Calculated properties

At the DFT (r2SCAN) level, Gd2W2O9 [P-1] (at 600 K) shows a 100 × F_cubic/F_harmonic at classical thermal displacements of 20, a percentage contribution of four-phonon processes to the scattering of heat-carrying phonons of 9 and a percentage of lattice thermal conductivity from wave-like tunnelling of 41.